Computed values

PBEsol on r²SCAN geometries run on excess Nb atom in non-crystalline Si3N4, averaged over the lowest-energy site in each cell (remark: not checked against measurements; a learned potential made the glass; the guest binds to a flaw of the glass in some cells; this method may prefer other sites; inside a band) finished: E(3+/4+) - E_VBM = -0.25 eV
r²SCAN+rVV10 run on amorphous InGaZnO4 surface model (OH coverage = 6.9 nm⁻²), band of the rock of CH3 bonded to C (mixed with the rock of CH2 bonded to C and N; the higher in wavenumber of 2 such; one mode per cell) at the reacting site before the step O-H* + O-SiH2(NEt2)* → (O)2SiH2* + HNEt2 (earlier: SiH2(NEt2)2 binds at O-H and loses NEt2 as HNEt2), cell area 1.2 nm² (remark: such values missed their lab check in r2SCAN+rVV10; one small patch, and a learned potential made the glass) finished: vibrational frequency in the harmonic approximation = 1131 cm⁻¹
transition-state theory on HSE06-D3(BJ)//r²SCAN+rVV10 run on Si(100)-(2×1)-H with singly H-terminated dimer atoms, reaction Si-H* + Sb(OEt)3 → Si-Sb(OEt)2* + EtOH (ligand exchange on a hydrogen-ended surface), 1.18 nm² surface cell (remark: not checked against measurements) finished: lg(k/s⁻¹), adsorbed state → TS, at 100 °C = 1.6, lg(k/s⁻¹), adsorbed state → TS, at 200 °C = 4.0, lg(k/s⁻¹), adsorbed state → TS, at 300 °C = 5.5, lg(k/s⁻¹), adsorbed state → TS, at 400 °C = 6.6
r2SCAN run on Al3 Ni2 in P-3m1, C in an interstitial position (C_i), metastable site, C coordinated by 5 Al, Ni host atoms relaxed off their lattice sites, 0.71 Å from nearest ideal Ni site (remark: rough, from a coarse k-mesh) finished: relaxation volume = -0.7 Å³